formula, space group, system, method, electron deformation potential [eV]
Mg2CdZn2S5, "I-4m2, #119", -, "strained cells' levels (r²SCAN, without spin-orbit coupling)", 4.2
Be4Te3Se, "P-4m2, #115", -, "strained cells' levels (r²SCAN, without spin-orbit coupling)", 1.9
Cd3ZnSe4, "P-43m, #215", -, "strained cells' levels (r²SCAN, without spin-orbit coupling)", 4.6
In6TeO12, "R-3, #148", -, "strained cells' levels (r²SCAN, without spin-orbit coupling)", 7.1
AgCd2AlSe4, "I-42m, #121", -, "strained cells' levels (r²SCAN, without spin-orbit coupling)", 4.6
CuGa3As2Te2, "C2, #5", "temperature: 600, bands: hse06, carriers: electrons, doping: 19", "strained cells' levels (r²SCAN, without spin-orbit coupling)", 6.0
Y3Au3Sb4, I-43d, -, "strained cells' levels (r²SCAN, without spin-orbit coupling)", 1.2
chalcopyrite LiGaTe2, -, -, "strained cells' levels (r²SCAN, without spin-orbit coupling)", 1.1
chalcopyrite CdGeP2, -, -, "strained cells' levels (r²SCAN, without spin-orbit coupling)", 5.2
Zn3Se2S, "Cc, #9", -, "strained cells' levels (r²SCAN, without spin-orbit coupling)", 6.5
Sc2SeS2, Immm, -, "strained cells' levels (r²SCAN, without spin-orbit coupling)", 3.2
BaMgO2, "P3121, #152", -, "strained cells' levels (r²SCAN, without spin-orbit coupling)", 1.5